{"formula": "α-cristobalite SiO2(101) with 4.9 single silanols per nm²", "case": "reaction O-AlMeCl* + NH2 → O-AlCl(CH2)* + NH3 (hydrogen abstraction by a radical; following O-H* + AlMe2Cl → O-AlMeCl* + CH4; the grafted Al is bonded to one O and one OH of the surface), 1.63 nm² cell", "xc": "HSE06-D3(BJ)//r2SCAN+rVV10", "remark": "not checked against measurements; a lower path may exist; depends by tenths of an eV on whether the radical is hydrogen-bonded; depends on whether the radical takes a hydrogen bond", "activation energy E_a measured from the adsorbed state [eV]": 0.34, "relative energy of the TS (separated reactants = 0) [eV]": 0.22, "transition-state energy relative to the adsorbed products [eV]": 0.66}
{"formula": "hafnium oxide (HfO2)", "sg": "Pca21, No. 29", "case": "Co on the Hf site", "xc": "DFT-r2SCAN", "remark": "this charge state isn't settled", "cobalt Bader net charge at a total defect charge of -3 [e]": 0.87, "cobalt Bader net charge at a total defect charge of -5 [e]": 0.08}